crystal	symmetry	system	method	remark	isotropic part of the ²⁹Si hyperfine tensor [MHz]	²⁹Si anisotropic HFCC A_aniso (A∥ = A_iso + 2A_aniso) [MHz]
zircon-type HfSiO4	-	Al at the Si position neighboring an O monovacancy, charge 0, spin 1/2, about Cs symmetry, nucleus: Si with 4 O at 1.63 to 1.65 Å, 5.46 Å from the atom with the most spin	r²SCAN on HSE06 geometries	the isotropic part lacks core polarization	-18.7	-0.75
4H-SiC	-	Si-on-C antisite defect neighboring Ti at the Si position, 4H polytype, charge +3, spin 1/2, on the quasi-cubic site of C and the quasi-cubic site of Si, about Cs symmetry, nucleus: Si with 4 C at 1.81 to 1.93 Å, 1 Ti at 2.29 Å and 3 Si at 2.41 to 2.45 Å, part of the defect, 2.29 Å from the atom with the most spin	DD-PBE0 on HSE06 geometries	the ground state is unsure; the isotropic part lacks core polarization	4.13	-0.76
Si	-	substitutional Pt impurity neighboring a substitutional Sn impurity, charge +1, spin 1/2, about Cs symmetry, nucleus: Si with 3 Si at 2.34 to 2.36 Å and 1 Pt at 2.35 Å, with the most spin	PBEsol on HSE06 geometries	the isotropic part lacks core polarization	-40.2	-20.4
sinoite (Si2N2O)	-	F at the O position neighboring P at the Si position, charge -1, spin 1/2, about C1 symmetry, nucleus: Si with 1 O at 1.63 Å and 3 N at 1.70 to 1.73 Å, 4.7 Å from the atom with the most spin	HSE06	this charge is never the stable one; the isotropic part lacks core polarization	-45.7	-2.31
β-Si3N4	P63/m	interstitial Ir, charge +2, spin 1/2, about Ci symmetry, nucleus: Si with 4 N at 1.71 to 1.78 Å, 2.8 Å from the atom with the most spin, mean of 2 alike	DD-PBE0 on HSE06 geometries	the isotropic part lacks core polarization	-0.54	-0.65
α-quartz SiO2	P3221	As on Si's site next to S on O's site, charge 0, spin 1/2, about C1 symmetry, nucleus: Si with 4 O at 1.61 to 1.62 Å, 3.96 Å from the atom with the most spin	DD-PBE0 on HSE06 geometries	the isotropic part lacks core polarization	-10.2	-0.72
GaAs	-	Si at the As position neighboring Zn at the Ga position, charge -1, spin 1/2, about C3v symmetry, nucleus: Si with 3 Ga at 2.38 Å and 1 Zn at 2.55 Å, part of the defect and with the most spin	HSE06	the isotropic part lacks core polarization	-40.6	-47.9
ferroelectric orthorhombic HfO2	-	Sc at the Hf position neighboring Si at the Hf position, charge -2, spin 1/2, about C1 symmetry, nucleus: Si with 3 O at 1.68 to 1.70 Å, part of the defect and with the most spin	HSE06	the electron may be partly the host's own; the isotropic part lacks core polarization	-1690	-59.4
zircon (ZrSiO4)	-	F at the O position neighboring La at the Zr position, charge +1, spin 1/2, about C1 symmetry, nucleus: Si with 4 O at 1.61 to 1.66 Å, 2.87 Å from the atom with the most spin	DD-PBE0 on HSE06 geometries	the defect's images may have set the spin's place; the isotropic part lacks core polarization	13.1	-0.55